According to DFT (LDA), MgPdAu6 in I4/mmm, No. 139 ((001) biaxial strain, ε = -2.4%) has a density of states within about 0.2 eV of the Fermi energy of 0.286 states/eV per atom.
At the PBEsol+DMFT level, MoFe4Au in F-43m shows a maximum long-time d-shell magnetic moment in the paramagnetic phase of 1.160 μB, a largest equal-time local magnetic moment of any d shell of 2.073 μB and a QP mass enhancement of 2.729.
At the r2SCAN+rVV10 level, TaCoTe5 in Cmcm, No. 63 shows an atomic volume of 26.0 A^3/atom.
At the DFT-HSE06 level, Ga5BP4Sb2 in Pmm2, No. 25 shows a computed electronic band gap of 0.45 eV.